Relaxed structures from a DFT study of the reaction Ge-S + HBr → Ge-Br + H-S of one molecule with one Ge-S bond in amorphous GeS2

They can include metastable forms, forms that only their symmetry keeps from distorting, and reference structures, such as a clean host or a free molecule. Many lattices were held, and may come from another functional. Learned potentials proposed many of the starting structures, and made any amorphous part.

A cell of the film with the gas or its products, at a minimum along the reaction's path (1 Br, 34 Ge, 1 H and 68 S atoms), relaxed in r2SCAN+rVV10:
104
Lattice="14.2272 -0.506 -0.2694 -0.4962 14.2241 -0.0402 -0.2698 -0.0432 13.937" pbc="T T T"
Ge 9.798 1.596 0.004
Ge 12.781 3.172 0.176
Ge 2.509 8.867 0.198
Ge 6.77 1.469 0.303
H 12.227 -0.333 0.628
S 8.567 10.033 0.706
Br 10.612 12.939 0.674
S 13.705 1.2 0.802
S 4.686 1.469 0.993
S -0.093 5.357 1.084
S 8.679 6.29 1.131
S 11.838 8.585 1.255
S 10.922 3.199 1.363
Ge 11.026 6.084 1.533
S 5.739 8.075 1.532
S 5.533 11.844 1.603
S 8.301 1.099 1.773
Ge 7.97 8.196 1.888
S 5.384 4.899 2.016
S -0.324 12.141 2.174
S 2.692 9.435 2.377
Ge 4.894 9.872 2.466
Ge 4.501 2.97 2.638
S 2.298 2.642 2.758
Ge 12.56 10.147 2.798
S 2.043 6.256 3.626
Ge 5.971 12.252 3.737
S 11.391 6.222 3.844
S 10.721 10.836 3.838
Ge 1.192 11.341 3.765
S 12.029 0.154 3.943
S 13.565 3.426 3.894
S 8.12 12.719 3.941
Ge 6.169 4.895 4.13
S 8.306 8.452 4.068
Ge 1.554 4.156 4.199
S 8.355 4.667 4.403
S -0.246 9.593 4.364
S 4.656 13.882 4.452
S 5.464 2.844 4.632
S 5.376 10.275 4.595
Ge 9.431 6.616 4.689
Ge 11.432 12.498 5.125
Ge 13.1 1.676 5.2
S 5.366 6.576 5.365
Ge 3.172 6.208 5.549
S 8.289 1.287 6.084
S 13.386 11.942 6.057
Ge 8.146 13.297 6.083
S 2.478 4.19 6.234
S 0.748 1.338 6.371
S 11.512 2.351 6.599
Ge 4.806 13.425 6.623
S 9.504 7.355 6.829
S 2.473 7.887 6.86
S 2.926 12.275 6.866
S 10.09 12.661 6.933
S 13.061 5.811 6.962
S 6.587 12.209 7.239
S 13.582 13.628 7.223
S 6.955 4.053 7.589
Ge 7.145 1.854 7.892
Ge 12.441 3.881 7.917
S 5.083 0.968 7.974
Ge 11.228 6.57 7.995
S 5.715 8.393 8.242
Ge 3.735 7.513 8.653
S 3.756 5.322 9.026
S 10.741 4.676 9.121
S 0.775 10.987 9.053
Ge 2.652 12.189 9.059
S -0.147 3.266 9.225
S 12.008 8.212 9.337
Ge 5.844 4.66 9.432
S 8.597 9.269 9.409
S 8.381 1.412 9.724
S 2.563 -0.092 10.013
S 4.57 11.554 10.033
Ge 6.873 8.053 10.106
S 2.624 8.377 10.379
S 5.074 2.919 10.613
S 7.258 5.904 10.637
Ge 10.337 8.759 10.704
S 0.282 11.104 11.04
S 13.422 -0.188 11.216
Ge 6.892 1.854 11.301
Ge -0.252 3.981 11.308
S 0.013 6.172 11.267
Ge 4.091 9.771 11.257
Ge 0.564 13.299 11.389
S 11.981 3.02 11.958
S 5.995 8.901 11.965
S 10.898 10.5 12.009
S 9.755 7.362 12.349
S 1.433 3.062 12.44
S 6.347 0.044 12.459
S 7.546 3.131 13.065
Ge 0.353 1.228 13.166
S 3.261 10.546 13.172
Ge 0.547 6.547 13.374
S 1.272 13.776 13.464
Ge 10.096 9.193 13.634
S 0.085 8.713 13.658
S 2.762 6.689 13.768

A cell of the film after the reaction (1 Br, 34 Ge, 1 H and 68 S atoms), relaxed in r2SCAN+rVV10:
104
Lattice="14.2272 -0.506 -0.2694 -0.4962 14.2241 -0.0402 -0.2698 -0.0432 13.937" pbc="T T T"
Ge 9.913 1.609 0.11
Ge 12.764 3.257 0.169
Ge 2.487 8.899 0.18
Ge 6.865 1.462 0.314
Br 10.86 12.339 0.513
S 8.418 10.142 0.742
S 13.511 1.241 0.783
S 4.751 1.512 0.911
S 8.588 6.307 1.016
S -0.104 5.43 1.081
S 11.787 8.892 1.16
Ge 10.974 6.204 1.297
S 10.896 3.413 1.351
S 5.655 8.113 1.491
S 5.441 11.898 1.64
S 8.348 1.111 1.836
H 8.977 10.728 1.829
Ge 7.86 8.133 1.874
S 5.379 4.924 1.992
S 2.641 9.459 2.367
S -0.233 12.289 2.449
Ge 4.827 9.909 2.476
Ge 4.517 2.975 2.589
S 2.315 2.627 2.708
Ge 12.601 10.223 2.831
S 2.068 6.233 3.635
S 11.392 6.356 3.615
Ge 5.912 12.271 3.774
S 12.031 0.114 3.946
S 13.59 3.411 3.896
Ge 1.231 11.267 3.941
S 8.264 8.456 4.01
S 10.749 10.797 3.952
S 8.074 12.695 3.956
Ge 6.194 4.893 4.094
Ge 1.581 4.125 4.18
S 8.392 4.681 4.332
S -0.276 9.539 4.369
S 4.609 13.902 4.492
S 5.515 2.829 4.569
Ge 9.471 6.634 4.591
S 5.332 10.274 4.604
Ge 13.107 1.654 5.186
Ge 11.419 12.504 5.19
S 5.394 6.549 5.365
Ge 3.201 6.163 5.554
S 8.27 1.287 6.05
Ge 8.124 13.303 6.094
S 2.529 4.129 6.207
S 13.341 11.936 6.18
S 0.743 1.316 6.383
S 11.508 2.34 6.565
S 9.543 7.395 6.72
Ge 4.788 13.472 6.669
S 13.036 5.806 6.888
S 2.477 7.813 6.889
S 2.905 12.348 6.933
S 10.055 12.687 6.976
S 6.56 12.232 7.258
S 13.566 13.654 7.286
S 7.038 4.069 7.603
Ge 7.184 1.869 7.889
Ge 12.424 3.888 7.873
Ge 11.225 6.585 7.944
S 5.107 1.027 8.01
S 5.716 8.408 8.225
Ge 3.768 7.484 8.669
S 10.712 4.688 9.053
S 3.849 5.297 9.056
S 0.819 11.019 9.109
Ge 2.677 12.242 9.132
S -0.175 3.291 9.215
S 11.992 8.2 9.309
S 8.593 9.342 9.267
Ge 5.958 4.69 9.46
S 8.456 1.368 9.682
S 2.599 -0.054 10.114
Ge 6.934 8.113 10.061
S 4.612 11.581 10.052
S 2.672 8.377 10.39
S 7.38 5.979 10.61
Ge 10.328 8.937 10.614
S 5.221 2.966 10.693
S 0.29 11.15 11.082
S 13.381 -0.149 11.166
S 0.049 6.2 11.235
Ge 7.023 1.826 11.301
Ge -0.291 4.017 11.296
Ge 4.134 9.786 11.258
Ge 0.528 13.351 11.427
S 10.99 10.818 11.607
S 6.06 8.933 11.942
S 11.926 3.165 11.953
S 9.686 7.898 12.443
S 6.463 0.028 12.471
S 1.344 3.07 12.471
S 7.746 3.071 13.068
Ge 0.204 1.255 13.192
S 3.28 10.559 13.165
Ge 0.539 6.58 13.351
S 1.129 13.814 13.535
S 0.066 8.746 13.636
Ge 10.312 9.959 13.566
S 2.749 6.723 13.759

A cell of the film after the reaction (1 Br, 34 Ge, 1 H and 68 S atoms), relaxed in r2SCAN+rVV10:
104
Lattice="13.929 0.1517 0.3745 0.147 13.489 0.2666 0.3714 0.2651 14.7419" pbc="T T T"
S 8.058 0.271 0.381
Ge 8.861 6.241 0.492
S 4.676 13.332 0.45
Ge 6.196 1.3 0.766
S 1.388 10.813 0.845
S 11.994 2.19 1.022
S 3.048 2.899 1.025
S 10.129 7.775 1.515
S 4.74 5.829 1.727
Ge 2.7 6.724 1.873
S 13.192 8.422 2.223
S 8.419 4.976 2.29
S 1.069 0.749 2.627
Ge 0.965 9.496 2.592
Ge 12.801 1.099 2.815
S 1.339 5.251 2.842
S 6.003 1.933 2.892
S 11.832 12.663 2.88
S 11.937 5.058 2.979
Ge 10.061 6.237 3.135
S 2.871 8.495 3.215
S 7.299 8.943 3.329
Ge 13.43 6.605 3.48
S 4.948 11.786 4.116
S 6.096 7.613 4.336
S 10.747 9.882 4.313
S 8.223 12.542 4.277
S 3.148 2.972 4.449
Ge 6.239 13.591 4.386
S 0.508 10.668 4.455
Ge 6.915 10.773 4.55
Ge 1.424 1.595 4.668
Ge 12.305 11.421 4.669
S 12.045 1.823 4.814
S 9.624 6.811 5.247
S 13.553 3 5.538
S 13.323 7.27 5.606
Ge 11.318 8.212 5.646
S 5.844 1.056 6.126
S 5.459 4.763 6.059
S 2.215 13.287 6.081
Ge 3.438 3.866 6.457
Ge 6.25 8.161 6.534
S 11.789 12.417 6.637
S 7.249 10.124 6.667
S 1.949 5.507 6.756
Ge 3.833 0.535 6.952
S 4.113 8.607 7.064
S 9.663 4.102 7.614
S 11.225 8.649 7.827
S 7.447 6.932 7.982
S 3.221 2.37 8.096
Ge 6.089 5.182 8.149
Ge 3.116 6.905 8.063
Ge 11.661 10.798 8.172
S 8.567 0.587 8.369
S 4.585 12.224 8.355
Ge 8.594 2.716 9.001
S 12.774 4.492 9.224
S 1.523 7.926 9.249
S 13.654 10.761 9.282
S 12.006 0.611 9.406
S 6.508 3.37 9.359
S 4.375 5.718 9.444
Ge 10.599 4.705 9.56
S 10.038 11.048 9.681
Ge 3.167 11.808 10.027
S 1.617 13.441 10.242
S 9.864 6.654 10.331
Ge 9.917 13.177 10.279
S 1.736 4.49 10.41
H 12.107 1.395 10.521
Ge 2.662 9.404 10.49
Ge 13.608 12.54 10.565
S 9.787 3.071 10.85
S 4.689 8.631 10.86
Ge 13.52 4.632 11.33
S 7.554 10.035 11.683
S 4.472 12.233 11.829
S 3.748 2.201 12.168
S 13.112 6.645 12.168
Ge 5.392 10.243 12.217
S 12.769 2.738 12.323
Ge 10.895 6.745 12.312
S 9.545 13.705 12.312
Ge 2.684 4.146 12.38
S 1.468 9.782 12.358
Br 12.768 12.218 12.679
S 4.29 5.584 12.907
S 10.723 8.865 12.926
Ge 8.603 9.292 13.532
Ge 7.763 12.59 13.67
S 10.284 5.184 13.786
S 1.059 4.398 13.918
S 1.31 0.613 14.074
Ge 3.362 1.534 14.244
Ge 13.974 2.587 14.228
S 7.507 7.461 14.214
Ge 2.704 9.56 14.216
S 6.745 3.512 14.391
S 4.928 9.819 14.354
S 2.148 7.468 14.66
Ge 4.849 4.573 14.835
S 8.832 10.918 14.951

A cell of the film with the gas or its products, at a minimum along the reaction's path (1 Br, 34 Ge, 1 H and 68 S atoms), relaxed in r2SCAN+rVV10:
104
Lattice="13.929 0.1517 0.3745 0.147 13.489 0.2666 0.3714 0.2651 14.7419" pbc="T T T"
S 8.278 0.455 0.288
Ge 8.778 6.211 0.574
Ge 6.298 1.227 0.713
S 11.985 2.131 0.947
S 3.106 2.752 1.027
S 1.346 10.786 0.962
S 10.066 7.738 1.583
S 4.691 5.724 1.789
Ge 2.669 6.657 1.885
S 13.165 8.334 2.205
S 8.362 4.918 2.356
S 0.985 0.798 2.619
Ge 0.899 9.409 2.647
Ge 12.714 1.079 2.777
S 1.29 5.158 2.791
S 11.778 12.625 2.808
S 5.919 1.723 2.87
S 11.868 4.995 2.943
S 6.89 8.552 3.095
Ge 10.006 6.182 3.178
S 2.788 8.386 3.29
Ge 13.383 6.512 3.453
S 4.632 11.563 3.939
S 7.927 12.19 3.905
S 10.701 9.784 4.237
Ge 6.584 10.445 4.229
Ge 6.015 13.301 4.231
S 5.925 7.193 4.314
S 3.091 2.888 4.534
S 0.4 10.606 4.483
Ge 12.207 11.373 4.594
Ge 1.233 1.687 4.651
S 11.914 1.848 4.745
S 9.598 6.753 5.289
S 13.373 3.11 5.442
S 13.294 7.183 5.582
Ge 11.302 8.16 5.615
S 5.662 0.654 6.058
S 5.448 4.545 6.163
S 1.781 13.394 6.189
S 7.117 9.899 6.313
Ge 6.156 7.932 6.445
S 11.577 12.416 6.495
Ge 3.41 3.712 6.576
Ge 3.597 0.358 6.894
S 1.916 5.343 6.896
S 4.064 8.432 7.098
S 9.726 4.096 7.788
S 11.186 8.684 7.776
S 7.411 6.838 7.954
Ge 11.712 10.819 8.026
S 3.86 11.765 7.96
H 6.569 12.147 8.121
S 3.28 2.161 8.195
Ge 6.105 5.063 8.232
Ge 3.084 6.779 8.175
S 13.93 10.885 8.74
S 8.716 0.558 8.834
Ge 8.722 2.721 9.234
Br 7.078 11.353 9.2
S 12.206 0.847 9.273
S 12.814 4.632 9.342
S 1.472 7.846 9.334
S 6.585 3.289 9.477
S 4.39 5.599 9.53
Ge 13.912 12.864 9.566
Ge 10.65 4.768 9.712
S 10.583 11.069 9.901
Ge 3.13 11.634 10.037
S 9.885 6.726 10.423
Ge 10.505 13.233 10.413
S 1.62 13.292 10.45
S 1.744 4.534 10.495
Ge 2.561 9.309 10.634
S 9.896 3.147 11.062
S 4.56 8.497 11.052
Ge 13.536 4.642 11.459
S 4.566 12.203 11.651
S 7.52 9.84 11.778
S 3.759 2.17 12.132
Ge 5.37 10.185 12.249
S 12.903 2.65 12.304
Ge 2.717 4.117 12.427
S 13.083 6.617 12.396
Ge 10.859 6.784 12.44
S 1.351 9.854 12.454
S 10.536 13.322 12.571
S 4.336 5.525 12.972
S 10.66 8.888 13.106
Ge 8.247 12.849 13.405
Ge 8.522 9.306 13.7
S 10.168 5.182 13.831
S 1.124 4.342 13.993
S 1.377 0.545 14.093
Ge 3.449 1.438 14.199
Ge 14.035 2.535 14.226
Ge 2.634 9.58 14.277
S 7.414 7.482 14.385
S 4.842 9.976 14.4
S 6.807 3.505 14.463
S 2.176 7.452 14.65
Ge 4.872 4.486 14.88
S 8.638 11.047 14.983
S 5.234 13.517 14.971

A cell of the film with the gas or its products, at a minimum along the reaction's path (1 Br, 34 Ge, 1 H and 68 S atoms), relaxed in r2SCAN+rVV10:
104
Lattice="13.929 0.1517 0.3745 0.147 13.489 0.2666 0.3714 0.2651 14.7419" pbc="T T T"
S 8.292 0.474 0.3
Ge 8.789 6.168 0.586
Ge 6.309 1.25 0.703
S 11.996 2.137 0.94
S 3.115 2.77 1.002
S 1.377 10.804 0.97
S 10.067 7.706 1.592
S 4.695 5.728 1.78
Ge 2.678 6.67 1.873
S 13.172 8.347 2.187
S 8.377 4.876 2.37
S 1.007 0.823 2.588
Ge 0.907 9.415 2.64
Ge 12.734 1.092 2.771
S 1.289 5.168 2.757
S 11.789 12.64 2.812
S 5.919 1.75 2.853
S 11.88 4.988 2.952
S 6.862 8.565 3.042
Ge 10.008 6.159 3.191
S 2.79 8.386 3.293
Ge 13.386 6.522 3.435
S 7.927 12.205 3.846
S 4.631 11.595 3.929
S 10.703 9.791 4.231
Ge 6.579 10.463 4.176
Ge 6.029 13.325 4.21
S 5.937 7.2 4.29
S 3.115 2.942 4.507
S 0.404 10.613 4.478
Ge 1.279 1.706 4.619
Ge 12.21 11.378 4.593
S 11.952 1.846 4.752
S 9.605 6.751 5.296
S 13.412 3.107 5.447
S 13.306 7.197 5.563
Ge 11.309 8.163 5.604
S 5.71 0.692 6.032
S 1.865 13.398 6.117
S 5.479 4.571 6.166
S 7.14 9.927 6.253
Ge 6.188 7.958 6.413
S 11.585 12.416 6.503
Ge 3.43 3.756 6.555
Ge 3.65 0.415 6.843
S 1.94 5.391 6.881
S 4.099 8.474 7.082
S 9.694 4.021 7.815
S 11.205 8.669 7.772
S 7.43 6.87 7.945
S 3.879 11.817 7.948
Ge 11.674 10.815 8.032
S 3.286 2.194 8.16
Ge 6.122 5.097 8.237
Ge 3.112 6.826 8.161
H 5.818 11.556 8.472
S 13.876 10.884 8.817
S 8.591 0.508 8.945
Br 7.061 11.156 9.144
S 12.129 0.817 9.329
Ge 8.671 2.684 9.287
S 12.794 4.59 9.331
S 1.505 7.884 9.336
S 6.557 3.335 9.52
S 4.403 5.65 9.527
Ge 13.852 12.858 9.644
Ge 10.632 4.718 9.726
S 10.47 11.033 9.863
Ge 3.134 11.673 10.042
S 9.87 6.683 10.428
S 1.617 13.338 10.429
S 1.746 4.552 10.47
Ge 10.428 13.181 10.46
Ge 2.599 9.337 10.638
S 4.611 8.551 11.036
S 9.879 3.109 11.094
Ge 13.54 4.638 11.44
S 4.617 12.259 11.605
S 7.592 9.887 11.843
S 3.761 2.186 12.108
Ge 5.427 10.241 12.231
S 12.919 2.647 12.295
Ge 2.72 4.134 12.404
S 13.079 6.615 12.364
Ge 10.854 6.763 12.443
S 1.392 9.897 12.451
S 10.537 13.226 12.615
S 4.34 5.542 12.948
S 10.664 8.863 13.124
Ge 8.256 12.795 13.48
S 10.196 5.154 13.843
Ge 8.534 9.288 13.767
S 1.13 4.358 13.973
S 1.391 0.556 14.076
Ge 3.461 1.454 14.178
Ge 14.048 2.546 14.219
Ge 2.672 9.612 14.277
S 6.818 3.524 14.44
S 7.43 7.441 14.391
S 4.875 10.025 14.38
S 2.203 7.485 14.634
Ge 4.881 4.504 14.857
S 5.246 13.538 14.955
S 8.675 11.011 15.079
